Relaxed structures from a DFT study of In on Si's site at the Si core of the basal 90° Shockley partial in SiC (P63mc)

They can include metastable forms and reference structures, such as a clean host or a free molecule. Learned potentials proposed many of the starting structures, and made any amorphous part.

The defect in the dipole's cell (C448InSi447, charge -1), relaxed in r2SCAN:
896
Lattice="19.5304 -20.1947 -1.4829 17.7455 20.1947 1.5496 0 0 12.3107" pbc="T T T"
C 7.014 -2.979 -0.084
Si 5.336 -2.254 -0.105
C 19.111 -17.969 -0.037
Si 20.906 -17.346 -0.037
C 20.988 -15.451 -0.012
C 15.701 -15.409 -0.016
Si 17.47 -14.795 -0.01
Si 22.778 -14.827 -0.005
C 17.503 -12.902 0.012
C 22.815 -12.923 0.022
Si 15.738 -12.273 0.013
Si 21.042 -12.287 0.02
Si 26.389 -12.313 0.046
C 10.428 -10.413 0.023
C 15.735 -10.393 0.033
C 21.05 -10.393 0.04
Si 13.962 -9.777 0.033
Si 19.27 -9.76 0.041
Si 24.616 -9.751 0.05
C 8.647 -7.951 0.005
Si 10.419 -7.356 0.038
C 31.821 -5.334 0.017
Si 6.935 -4.853 -0.033
Si 28.148 -4.572 0.009
C 33.784 -2.812 -0.03
Si 32.014 -2.16 -0.021
C 26.397 -10.398 0.053
C 13.939 -7.899 0.052
C 19.245 -7.865 0.061
C 24.606 -7.839 0.066
C 29.971 -7.825 0.054
Si 15.693 -7.258 0.061
Si 21.017 -7.232 0.067
Si 26.39 -7.182 0.068
C 10.411 -5.507 0.062
C 15.64 -5.375 0.086
C 20.958 -5.342 0.089
C 26.36 -5.275 0.08
Si 12.137 -4.818 0.085
Si 17.388 -4.728 0.092
Si 22.729 -4.696 0.096
C 12.083 -2.933 0.134
C 17.272 -2.835 0.117
C 22.606 -2.802 0.126
Si 15.478 -2.219 0.126
Si 20.786 -2.19 0.121
Si 26.197 -2.101 0.097
C 20.571 -0.305 0.14
Si 18.768 0.321 0.131
Si 10.32 -2.407 0.157
C 15.252 -0.334 0.154
Si 13.427 0.279 0.199
Si 24.05 0.361 0.195
C 25.839 -0.232 0.295
C 9.898 -0.574 0.453
C 8.311 -0.558 1.1
C 29.686 0.025 1.279
C 4.443 -2.876 1.446
Si 7.891 -2.391 1.441
Si 2.719 -2.214 1.449
C 2.938 -0.318 1.409
Si 4.763 0.293 1.363
Si 31.453 0.431 1.413
C 4.942 2.184 1.428
Si 6.78 2.768 1.438
Si 18.251 -17.332 1.505
C 23.66 -15.472 1.53
C 18.334 -15.439 1.526
Si 14.837 -14.771 1.526
Si 20.113 -14.812 1.531
C 14.859 -12.888 1.549
Si 7.766 -7.35 1.538
C 7.78 -5.495 1.521
C 31.228 -2.824 1.526
Si 34.686 -2.187 1.523
In 29.177 -2.058 1.535
C 34.894 -0.29 1.486
Si 36.691 0.333 1.498
C 31.616 2.316 1.495
Si 33.377 2.9 1.509
Si 28.169 3.031 1.521
C 6.822 4.676 1.494
C 28.177 4.881 1.54
Si 29.949 5.457 1.537
Si 10.428 10.443 1.546
C 15.801 12.309 1.53
C 21.1 12.283 1.533
Si 17.584 12.932 1.527
Si 22.871 12.886 1.535
Si 12.243 12.972 1.524
C 17.648 14.824 1.504
C 22.91 14.763 1.51
Si 14.105 15.488 1.498
Si 19.437 15.452 1.499
C 19.564 17.349 1.467
Si 17.82 17.995 1.466
C 20.153 -12.913 1.555
C 25.489 -12.947 1.577
Si 13.092 -12.269 1.55
Si 18.384 -12.282 1.556
Si 23.712 -12.297 1.567
C 13.087 -10.402 1.568
C 18.387 -10.393 1.576
C 23.722 -10.394 1.584
Si 11.312 -9.805 1.565
Si 16.612 -9.764 1.576
Si 21.939 -9.757 1.584
Si 27.291 -9.744 1.595
C 11.3 -7.943 1.577
C 16.584 -7.874 1.597
C 21.92 -7.855 1.603
C 27.293 -7.82 1.603
Si 13.052 -7.297 1.593
Si 18.348 -7.243 1.603
Si 23.7 -7.214 1.608
Si 29.077 -7.15 1.591
C 13.016 -5.423 1.62
C 18.288 -5.356 1.626
C 23.651 -5.317 1.629
C 29.086 -5.211 1.579
Si 9.542 -4.917 1.602
Si 14.749 -4.752 1.63
Si 20.048 -4.715 1.633
Si 25.436 -4.654 1.633
Si 30.958 -4.657 1.562
C 10.511 2.085 1.649
C 21.249 2.227 1.647
C 26.436 2.382 1.635
Si 12.304 2.77 1.648
Si 17.701 2.836 1.641
Si 22.99 2.872 1.645
C 12.237 4.672 1.605
C 17.615 4.725 1.612
C 22.921 4.759 1.61
Si 8.628 5.288 1.561
Si 14.021 5.332 1.604
Si 19.38 5.363 1.608
Si 24.665 5.428 1.595
C 8.636 7.219 1.556
C 13.992 7.239 1.579
C 19.339 7.257 1.583
C 24.643 7.301 1.577
C 29.954 7.327 1.558
Si 12.204 7.866 1.57
Si 17.559 7.879 1.579
Si 22.869 7.892 1.579
Si 28.179 7.923 1.562
C 12.206 9.777 1.551
C 17.551 9.77 1.557
C 22.856 9.766 1.562
Si 15.776 10.408 1.551
Si 21.089 10.396 1.556
Si 26.396 10.381 1.565
C 9.558 -3.087 1.667
C 14.648 -2.859 1.663
C 19.925 -2.822 1.657
C 25.338 -2.755 1.669
Si 12.866 -2.26 1.682
Si 18.121 -2.202 1.657
Si 23.484 -2.164 1.669
C 17.916 -0.317 1.671
C 23.216 -0.283 1.721
Si 16.105 0.309 1.684
Si 21.419 0.334 1.683
C 15.937 2.201 1.651
C 12.576 -0.377 1.765
Si 10.705 0.186 1.893
Si 26.638 0.523 1.881
Si 7.494 0.207 2.747
Si 28.858 0.586 2.789
C 5.624 -0.36 2.873
C 19.111 -17.968 3.042
Si 20.905 -17.346 3.041
Si 6.935 -4.853 3.045
C 7.014 -2.979 2.993
Si 5.336 -2.254 2.973
Si 32.016 -2.158 3.05
C 32.256 -0.257 2.972
Si 2.078 0.321 2.957
Si 34.046 0.35 3.021
C 7.688 2.105 2.967
C 2.247 2.213 2.98
C 34.216 2.245 3.046
Si 4.059 2.826 2.975
Si 30.772 2.954 3.041
Si 5.932 5.333 3.034
C 14.98 14.842 3.045
C 20.292 14.807 3.044
Si 22.072 15.422 3.04
Si 16.781 15.466 3.039
C 16.913 17.363 3.013
C 20.987 -15.451 3.066
C 15.691 -15.422 3.061
Si 17.464 -14.802 3.067
Si 22.778 -14.828 3.073
C 17.5 -12.907 3.09
C 22.815 -12.923 3.101
Si 15.737 -12.275 3.091
Si 21.042 -12.288 3.098
Si 26.389 -12.314 3.124
C 10.428 -10.413 3.101
C 15.735 -10.395 3.111
C 21.05 -10.393 3.118
C 26.397 -10.398 3.13
Si 13.962 -9.778 3.111
Si 19.271 -9.76 3.119
Si 24.615 -9.752 3.128
C 8.647 -7.951 3.083
C 13.939 -7.899 3.129
C 19.245 -7.865 3.139
C 24.605 -7.841 3.144
C 29.971 -7.825 3.13
Si 10.419 -7.356 3.115
Si 15.693 -7.258 3.139
Si 21.017 -7.232 3.145
Si 26.388 -7.186 3.146
C 10.411 -5.507 3.14
C 31.821 -5.332 3.113
Si 28.145 -4.587 3.149
C 33.785 -2.81 3.091
C 29.006 2.429 3.053
Si 9.546 2.693 3.139
C 9.529 4.626 3.119
C 14.936 4.709 3.149
C 25.547 4.83 3.134
C 30.816 4.829 3.071
Si 11.321 5.298 3.134
Si 16.71 5.353 3.145
Si 22.032 5.379 3.145
Si 27.301 5.47 3.091
C 11.311 7.22 3.111
C 16.671 7.251 3.121
C 21.995 7.266 3.121
C 27.294 7.331 3.1
Si 9.531 7.867 3.095
Si 14.885 7.873 3.115
Si 20.22 7.882 3.119
Si 25.519 7.913 3.112
C 9.536 9.787 3.084
C 14.883 9.771 3.093
C 20.207 9.766 3.098
C 25.51 9.774 3.105
Si 13.105 10.417 3.087
Si 18.438 10.403 3.092
Si 23.737 10.385 3.098
C 13.128 12.325 3.07
C 18.459 12.299 3.07
C 23.739 12.259 3.079
Si 14.919 12.947 3.065
Si 20.234 12.918 3.068
C 15.64 -5.375 3.164
C 20.959 -5.342 3.167
C 26.357 -5.282 3.164
Si 12.137 -4.818 3.163
Si 17.388 -4.728 3.17
Si 22.729 -4.696 3.175
C 12.083 -2.933 3.211
C 17.272 -2.835 3.194
C 22.608 -2.802 3.205
Si 10.32 -2.407 3.234
Si 15.478 -2.219 3.204
Si 20.787 -2.19 3.198
Si 26.195 -2.104 3.247
C 15.253 -0.334 3.231
C 20.572 -0.305 3.218
Si 18.768 0.321 3.208
C 13.245 2.171 3.2
C 18.604 2.214 3.184
C 23.868 2.257 3.19
Si 15.019 2.818 3.185
Si 20.358 2.849 3.18
Si 25.575 2.963 3.171
C 20.275 4.736 3.151
C 28.014 -2.693 3.279
Si 13.427 0.279 3.277
Si 24.051 0.362 3.275
C 25.841 -0.229 3.382
C 9.898 -0.574 3.53
C 8.311 -0.558 4.178
C 29.617 -0.198 4.37
Si 4.763 0.293 4.441
C 4.443 -2.876 4.524
Si 7.892 -2.391 4.519
Si 2.719 -2.214 4.527
C 2.938 -0.318 4.487
Si 31.412 0.378 4.492
C 4.942 2.183 4.506
Si 6.78 2.768 4.515
C 19.564 17.349 4.546
Si 17.82 17.995 4.548
C 18.016 19.892 4.52
Si 18.247 -17.334 4.582
C 23.66 -15.472 4.608
C 18.331 -15.441 4.603
Si 14.833 -14.777 4.604
Si 20.112 -14.813 4.608
C 14.857 -12.892 4.626
C 20.151 -12.914 4.632
Si 13.091 -12.271 4.628
Si 18.383 -12.284 4.633
Si 23.712 -12.296 4.646
C 13.087 -10.403 4.645
Si 11.312 -9.805 4.643
Si 7.766 -7.35 4.615
C 7.78 -5.495 4.598
Si 30.921 -4.663 4.637
C 30.993 -2.761 4.599
Si 34.693 -2.185 4.609
Si 29.171 -2.066 4.604
C 34.894 -0.289 4.567
Si 36.691 0.334 4.577
C 31.589 2.276 4.572
Si 33.362 2.881 4.585
Si 28.166 3.032 4.605
C 6.822 4.676 4.572
C 28.176 4.881 4.622
Si 8.628 5.288 4.639
Si 29.948 5.455 4.616
C 8.636 7.219 4.633
C 29.954 7.325 4.636
Si 12.204 7.866 4.648
Si 28.179 7.923 4.64
C 12.206 9.777 4.629
C 17.551 9.77 4.635
C 22.856 9.765 4.64
Si 10.428 10.442 4.621
Si 15.776 10.408 4.629
Si 21.088 10.396 4.633
Si 26.396 10.38 4.643
C 15.801 12.309 4.608
C 21.1 12.283 4.611
Si 17.584 12.932 4.605
Si 22.871 12.886 4.612
Si 12.243 12.972 4.61
C 17.648 14.824 4.583
C 22.91 14.763 4.588
Si 14.105 15.489 4.584
Si 19.437 15.452 4.577
C 25.489 -12.946 4.655
C 18.387 -10.394 4.653
C 23.722 -10.393 4.663
Si 16.612 -9.764 4.654
Si 21.94 -9.757 4.662
Si 27.29 -9.747 4.673
C 11.3 -7.943 4.654
C 16.584 -7.875 4.674
C 21.921 -7.855 4.681
C 27.292 -7.824 4.681
Si 13.052 -7.297 4.67
Si 18.348 -7.243 4.681
Si 23.7 -7.213 4.686
Si 29.08 -7.174 4.672
C 13.016 -5.423 4.697
C 18.288 -5.356 4.704
C 23.65 -5.318 4.709
C 29.091 -5.255 4.667
Si 9.542 -4.917 4.68
Si 14.749 -4.752 4.707
Si 20.047 -4.715 4.71
Si 25.429 -4.65 4.714
C 9.558 -3.087 4.744
C 14.648 -2.859 4.74
C 19.925 -2.822 4.734
Si 18.121 -2.202 4.734
C 17.916 -0.317 4.749
C 10.511 2.085 4.726
C 15.937 2.202 4.729
C 21.248 2.228 4.724
C 26.433 2.389 4.716
Si 12.304 2.77 4.726
Si 17.701 2.836 4.718
Si 22.989 2.873 4.722
C 12.237 4.672 4.682
C 17.614 4.725 4.689
C 22.921 4.759 4.688
Si 14.021 5.332 4.682
Si 19.38 5.363 4.685
Si 24.665 5.428 4.672
C 13.992 7.239 4.657
C 19.339 7.257 4.661
C 24.642 7.3 4.654
Si 17.559 7.879 4.656
Si 22.869 7.892 4.656
C 25.302 -2.753 4.77
Si 12.866 -2.26 4.76
Si 23.467 -2.163 4.758
C 12.576 -0.377 4.843
C 23.212 -0.281 4.8
Si 16.105 0.309 4.761
Si 21.417 0.336 4.761
Si 10.705 0.186 4.97
Si 26.626 0.539 4.96
Si 7.495 0.207 5.825
Si 28.836 0.548 5.877
C 5.625 -0.36 5.951
Si 2.079 0.321 6.035
C 7.688 2.105 6.045
C 19.108 -17.97 6.118
Si 20.904 -17.346 6.118
C 20.986 -15.452 6.143
C 15.691 -15.423 6.139
Si 17.463 -14.802 6.145
Si 6.936 -4.853 6.122
C 7.015 -2.98 6.071
C 33.741 -2.811 6.146
Si 5.338 -2.254 6.051
Si 31.964 -2.153 6.126
C 32.241 -0.264 6.051
Si 34.039 0.347 6.096
C 2.246 2.213 6.058
C 34.209 2.24 6.123
C 29.009 2.399 6.118
Si 4.059 2.826 6.053
Si 30.768 2.942 6.119
C 30.813 4.819 6.148
Si 5.932 5.333 6.112
C 18.459 12.298 6.147
Si 14.921 12.944 6.144
Si 20.234 12.918 6.145
C 14.983 14.838 6.125
C 20.292 14.807 6.121
Si 22.072 15.422 6.118
Si 16.783 15.466 6.119
C 16.917 17.362 6.098
Si 22.778 -14.828 6.151
C 17.499 -12.908 6.168
C 22.815 -12.923 6.178
Si 15.736 -12.276 6.169
Si 21.041 -12.288 6.176
Si 26.389 -12.314 6.202
C 10.428 -10.412 6.178
C 15.735 -10.396 6.188
C 21.05 -10.393 6.196
C 26.397 -10.399 6.209
Si 13.962 -9.778 6.188
Si 19.27 -9.761 6.196
Si 24.618 -9.748 6.205
C 8.647 -7.951 6.16
C 13.938 -7.899 6.207
C 19.245 -7.865 6.217
C 24.611 -7.833 6.221
C 29.974 -7.833 6.21
Si 10.419 -7.356 6.193
Si 15.693 -7.258 6.216
Si 21.017 -7.232 6.223
Si 26.397 -7.177 6.223
C 10.411 -5.507 6.217
C 15.639 -5.375 6.242
C 20.957 -5.342 6.246
C 26.377 -5.257 6.239
C 31.814 -5.319 6.183
Si 12.137 -4.818 6.24
Si 17.387 -4.728 6.247
Si 28.179 -4.575 6.198
C 28.166 -2.602 6.191
Si 9.546 2.693 6.217
C 9.529 4.626 6.196
C 14.936 4.709 6.227
C 20.275 4.736 6.229
C 25.545 4.832 6.213
Si 11.321 5.297 6.211
Si 16.71 5.353 6.223
Si 22.031 5.379 6.222
Si 27.299 5.471 6.169
C 11.311 7.219 6.189
C 16.672 7.251 6.199
C 21.995 7.266 6.199
C 27.293 7.332 6.178
Si 9.531 7.867 6.173
Si 14.885 7.872 6.193
Si 20.22 7.882 6.196
Si 25.518 7.913 6.189
C 9.536 9.787 6.161
C 14.883 9.77 6.171
C 20.207 9.766 6.176
C 25.51 9.774 6.183
Si 13.105 10.416 6.166
Si 18.438 10.403 6.17
Si 23.737 10.385 6.176
C 13.129 12.323 6.15
C 23.739 12.259 6.156
Si 22.727 -4.695 6.253
C 12.083 -2.933 6.289
C 17.27 -2.835 6.271
C 22.598 -2.802 6.288
Si 10.32 -2.407 6.312
Si 15.478 -2.219 6.281
Si 20.781 -2.189 6.279
Si 26.215 -2.081 6.294
C 15.252 -0.334 6.309
C 20.57 -0.304 6.296
Si 18.767 0.322 6.286
C 13.245 2.171 6.278
C 18.604 2.214 6.262
C 23.866 2.259 6.268
Si 15.019 2.818 6.262
Si 20.357 2.849 6.258
Si 25.571 2.967 6.251
Si 13.426 0.279 6.354
Si 24.046 0.365 6.352
C 25.839 -0.22 6.458
C 9.898 -0.574 6.608
C 8.311 -0.558 7.256
C 29.624 -0.191 7.456
Si 4.764 0.293 7.518
C 4.445 -2.876 7.602
Si 7.892 -2.391 7.597
Si 2.722 -2.214 7.604
C 2.94 -0.318 7.564
C 34.886 -0.291 7.641
Si 31.414 0.383 7.577
C 4.943 2.183 7.583
Si 6.78 2.768 7.593
C 6.822 4.676 7.649
C 19.566 17.348 7.626
Si 17.822 17.995 7.627
C 18.016 19.892 7.598
Si 18.247 -17.334 7.659
C 23.66 -15.472 7.685
C 18.331 -15.441 7.68
Si 14.834 -14.777 7.682
Si 20.112 -14.813 7.686
C 14.857 -12.892 7.704
C 20.151 -12.914 7.71
C 25.489 -12.946 7.733
Si 13.091 -12.27 7.705
Si 18.383 -12.283 7.71
Si 23.713 -12.295 7.723
C 13.087 -10.403 7.722
C 18.387 -10.394 7.73
C 23.723 -10.391 7.739
Si 11.312 -9.805 7.721
Si 16.612 -9.764 7.731
Si 21.941 -9.755 7.739
C 11.3 -7.943 7.732
Si 7.766 -7.35 7.693
Si 13.052 -7.297 7.748
Si 29.08 -7.171 7.747
C 7.78 -5.495 7.676
C 29.092 -5.242 7.735
Si 30.924 -4.66 7.719
C 31.001 -2.759 7.685
Si 34.67 -2.186 7.679
Si 29.204 -2.051 7.662
Si 36.688 0.332 7.653
C 31.589 2.276 7.651
Si 33.361 2.881 7.664
Si 28.167 3.021 7.677
C 28.178 4.873 7.694
Si 8.628 5.288 7.716
Si 24.663 5.43 7.75
Si 29.948 5.451 7.692
C 8.636 7.218 7.711
C 13.992 7.238 7.735
C 19.339 7.257 7.739
C 24.641 7.302 7.732
C 29.953 7.323 7.713
Si 12.204 7.864 7.726
Si 17.559 7.879 7.734
Si 22.868 7.893 7.734
Si 28.179 7.925 7.716
C 12.207 9.774 7.707
C 17.551 9.769 7.712
C 22.856 9.766 7.717
Si 10.43 10.437 7.701
Si 15.777 10.407 7.707
Si 21.088 10.396 7.711
Si 26.396 10.381 7.72
C 15.803 12.307 7.686
C 21.1 12.282 7.688
Si 17.585 12.931 7.683
Si 22.871 12.887 7.69
Si 12.242 12.975 7.684
C 17.65 14.823 7.661
C 22.91 14.763 7.665
Si 14.1 15.485 7.657
Si 19.438 15.451 7.656
Si 27.29 -9.746 7.751
C 16.584 -7.875 7.752
C 21.923 -7.852 7.758
C 27.294 -7.82 7.758
Si 18.347 -7.243 7.758
Si 23.703 -7.21 7.764
C 13.016 -5.423 7.775
C 18.287 -5.356 7.782
C 23.656 -5.312 7.784
Si 9.542 -4.917 7.757
Si 14.749 -4.752 7.785
Si 20.045 -4.715 7.788
Si 25.439 -4.645 7.789
C 9.559 -3.087 7.822
C 14.648 -2.859 7.818
C 19.918 -2.822 7.812
C 25.336 -2.747 7.827
Si 12.866 -2.26 7.838
Si 18.117 -2.202 7.812
Si 23.475 -2.16 7.826
C 17.915 -0.316 7.826
Si 16.104 0.309 7.839
Si 21.417 0.336 7.839
C 10.511 2.085 7.804
C 15.937 2.202 7.806
C 21.247 2.228 7.802
C 26.43 2.39 7.792
Si 12.304 2.77 7.803
Si 17.701 2.836 7.796
Si 22.987 2.874 7.801
C 12.238 4.672 7.76
C 17.614 4.725 7.767
C 22.92 4.76 7.765
Si 14.021 5.331 7.759
Si 19.38 5.364 7.763
C 12.576 -0.377 7.92
C 23.215 -0.28 7.878
Si 10.705 0.186 8.048
Si 26.626 0.542 8.039
Si 7.495 0.207 8.902
C 5.625 -0.36 9.029
Si 28.836 0.55 8.961
C 7.015 -2.98 9.149
Si 5.338 -2.254 9.129
C 32.242 -0.263 9.131
Si 2.079 0.321 9.111
C 7.688 2.105 9.123
C 2.247 2.213 9.134
Si 4.059 2.826 9.13
C 19.111 -17.969 9.194
Si 20.906 -17.346 9.195
C 20.988 -15.451 9.22
C 15.692 -15.422 9.217
Si 17.465 -14.802 9.223
Si 22.778 -14.827 9.228
C 17.5 -12.907 9.245
Si 15.737 -12.274 9.246
C 8.647 -7.951 9.238
Si 6.936 -4.853 9.2
C 33.741 -2.811 9.225
C 28.17 -2.601 9.206
Si 31.964 -2.153 9.216
Si 34.04 0.347 9.175
C 34.209 2.24 9.201
C 29.008 2.402 9.194
Si 30.769 2.942 9.199
C 30.813 4.82 9.226
Si 5.932 5.333 9.189
Si 27.298 5.474 9.24
C 9.536 9.785 9.24
C 14.883 9.77 9.249
Si 13.105 10.416 9.243
Si 18.438 10.402 9.247
C 13.129 12.326 9.226
C 18.46 12.297 9.225
C 23.739 12.259 9.234
Si 14.921 12.945 9.221
Si 20.235 12.917 9.223
C 14.98 14.84 9.2
C 20.294 14.806 9.199
Si 22.073 15.422 9.195
Si 16.781 15.465 9.195
C 16.902 17.363 9.168
C 22.815 -12.923 9.255
Si 21.042 -12.287 9.253
Si 26.389 -12.314 9.279
C 10.428 -10.412 9.256
C 15.735 -10.394 9.265
C 21.05 -10.392 9.272
C 26.398 -10.398 9.285
Si 13.962 -9.778 9.265
Si 19.27 -9.76 9.273
Si 24.618 -9.748 9.283
C 13.938 -7.899 9.284
C 19.245 -7.865 9.293
C 24.612 -7.832 9.299
C 29.974 -7.831 9.285
Si 10.419 -7.356 9.271
Si 15.693 -7.258 9.294
Si 21.017 -7.232 9.3
Si 26.398 -7.175 9.302
C 10.411 -5.507 9.295
C 15.639 -5.375 9.319
C 20.957 -5.342 9.321
C 26.378 -5.256 9.316
C 31.815 -5.318 9.26
Si 12.137 -4.818 9.318
Si 17.387 -4.728 9.325
Si 22.727 -4.695 9.329
Si 28.18 -4.572 9.269
C 18.603 2.215 9.339
C 23.866 2.259 9.346
Si 9.546 2.693 9.295
Si 15.019 2.818 9.34
Si 20.357 2.849 9.336
Si 25.57 2.969 9.329
C 9.529 4.626 9.274
C 14.936 4.709 9.305
C 20.275 4.736 9.307
C 25.544 4.834 9.289
Si 11.321 5.297 9.289
Si 16.71 5.353 9.301
Si 22.031 5.379 9.301
C 11.311 7.218 9.266
C 16.672 7.251 9.276
C 21.995 7.266 9.277
C 27.292 7.335 9.251
Si 9.53 7.866 9.251
Si 14.885 7.872 9.27
Si 20.22 7.882 9.274
Si 25.518 7.914 9.266
C 20.208 9.766 9.253
C 25.509 9.775 9.26
Si 23.737 10.386 9.253
C 12.083 -2.933 9.366
C 17.27 -2.835 9.35
C 22.596 -2.802 9.353
Si 10.32 -2.407 9.39
Si 15.478 -2.219 9.359
Si 20.78 -2.189 9.351
Si 26.215 -2.08 9.367
C 15.252 -0.334 9.387
C 20.569 -0.304 9.373
Si 13.426 0.279 9.432
Si 18.767 0.322 9.363
Si 24.049 0.366 9.432
C 13.245 2.171 9.355
C 25.845 -0.219 9.538
C 9.898 -0.574 9.686
C 8.311 -0.558 10.333
C 29.616 -0.192 10.537
C 2.938 -0.318 10.641
Si 4.763 0.293 10.596
Si 18.252 -17.332 10.736
C 4.443 -2.876 10.679
Si 7.892 -2.391 10.674
Si 2.719 -2.214 10.681
Si 34.692 -2.186 10.749
Si 29.17 -2.061 10.724
C 34.897 -0.29 10.714
Si 36.693 0.333 10.728
Si 31.415 0.378 10.661
C 4.942 2.183 10.661
C 31.59 2.276 10.73
Si 6.78 2.768 10.67
Si 33.363 2.881 10.743
Si 28.163 3.043 10.747
C 6.822 4.676 10.727
C 17.65 14.822 10.736
C 22.91 14.763 10.744
Si 14.1 15.485 10.736
Si 19.438 15.451 10.732
C 19.566 17.348 10.698
Si 17.822 17.995 10.698
C 18.017 19.892 10.671
C 23.66 -15.472 10.763
C 18.334 -15.439 10.758
Si 14.838 -14.769 10.759
Si 20.114 -14.812 10.763
C 14.859 -12.887 10.781
C 20.153 -12.913 10.787
C 25.489 -12.946 10.81
Si 13.092 -12.269 10.783
Si 18.384 -12.281 10.788
Si 23.712 -12.296 10.8
C 13.087 -10.402 10.8
C 18.387 -10.393 10.808
C 23.723 -10.392 10.816
Si 11.312 -9.805 10.798
Si 16.612 -9.764 10.809
Si 21.94 -9.756 10.816
Si 27.29 -9.746 10.828
C 11.3 -7.943 10.81
C 16.584 -7.874 10.829
C 21.921 -7.854 10.835
C 27.293 -7.822 10.836
Si 7.766 -7.35 10.771
Si 13.052 -7.297 10.825
Si 18.348 -7.243 10.836
Si 23.7 -7.213 10.841
Si 29.08 -7.171 10.822
C 7.78 -5.495 10.754
C 29.093 -5.25 10.804
Si 9.542 -4.917 10.835
Si 30.922 -4.66 10.8
C 30.993 -2.758 10.772
C 12.237 4.672 10.838
C 17.614 4.725 10.845
C 22.921 4.759 10.843
C 28.174 4.889 10.764
Si 8.628 5.288 10.794
Si 14.021 5.331 10.837
Si 19.38 5.363 10.841
Si 24.664 5.429 10.828
Si 29.948 5.458 10.769
C 8.636 7.218 10.789
C 13.992 7.238 10.812
C 19.339 7.256 10.816
C 24.642 7.301 10.81
C 29.954 7.327 10.79
Si 12.204 7.864 10.803
Si 17.559 7.879 10.812
Si 22.869 7.893 10.812
Si 28.178 7.924 10.793
C 12.207 9.774 10.784
C 17.551 9.769 10.79
C 22.856 9.766 10.795
Si 10.43 10.438 10.777
Si 15.777 10.407 10.784
Si 21.089 10.396 10.789
Si 26.396 10.381 10.798
C 15.803 12.307 10.762
C 21.101 12.282 10.767
Si 17.586 12.931 10.759
Si 22.871 12.887 10.768
Si 12.242 12.975 10.762
C 13.016 -5.423 10.853
C 18.288 -5.356 10.859
C 23.65 -5.317 10.86
Si 14.749 -4.752 10.863
Si 20.047 -4.715 10.865
Si 25.429 -4.647 10.864
C 9.558 -3.087 10.9
C 14.648 -2.859 10.896
C 19.924 -2.822 10.89
C 25.295 -2.751 10.881
Si 12.866 -2.26 10.915
Si 18.12 -2.202 10.89
Si 23.463 -2.162 10.893
C 17.916 -0.316 10.904
Si 16.105 0.309 10.917
Si 21.416 0.336 10.915
C 10.511 2.085 10.882
C 15.937 2.202 10.884
C 21.247 2.228 10.88
C 26.431 2.395 10.868
Si 12.304 2.77 10.881
Si 17.701 2.836 10.874
Si 22.988 2.873 10.879
C 12.576 -0.377 10.998
C 23.211 -0.281 10.953
Si 10.705 0.186 11.126
Si 26.635 0.546 11.124
Si 7.494 0.207 11.98
Si 28.858 0.604 12.036
C 28.013 -2.675 12.126
C 5.624 -0.36 12.106
C 32.265 -0.262 12.204
Si 2.079 0.321 12.189
Si 34.05 0.348 12.249
C 7.688 2.105 12.2
C 2.247 2.213 12.212
Si 4.059 2.826 12.208
C 16.917 17.362 12.238
C 34.217 2.244 12.278
C 29.008 2.452 12.253
Si 30.774 2.961 12.275
C 30.817 4.834 12.302
Si 5.932 5.333 12.267
Si 27.3 5.471 12.321
C 11.311 7.219 12.344
C 27.294 7.332 12.331
Si 9.531 7.867 12.329
Si 14.885 7.872 12.348
Si 25.519 7.913 12.345
C 9.536 9.787 12.317
C 14.883 9.77 12.326
C 20.208 9.766 12.331
C 25.51 9.774 12.338
Si 13.105 10.415 12.319
Si 18.438 10.403 12.325
Si 23.737 10.385 12.331
C 13.13 12.322 12.3
C 18.459 12.298 12.303
C 23.739 12.259 12.312
Si 14.921 12.944 12.297
Si 20.234 12.918 12.301
C 14.983 14.837 12.274
C 20.292 14.807 12.276
Si 22.072 15.422 12.273
Si 16.783 15.465 12.27
C 13.245 2.171 12.433
C 18.604 2.214 12.417
C 23.867 2.257 12.423
Si 9.546 2.693 12.372
Si 15.019 2.818 12.418
Si 20.358 2.849 12.414
Si 25.573 2.966 12.408
C 9.529 4.626 12.352
C 14.936 4.709 12.383
C 20.275 4.736 12.384
C 25.546 4.832 12.368
Si 11.321 5.298 12.367
Si 16.71 5.353 12.379
Si 22.032 5.379 12.378
C 16.672 7.25 12.354
C 21.996 7.266 12.355
Si 20.22 7.882 12.352
C 18.016 19.892 13.75
